{"formula": "MgCd2Se3", "sg": "Imm2", "xc": "G₀W₀@r2SCAN", "calculated excess of the least direct gap over the band gap by G0W0, before the exciton [eV]": 0.00}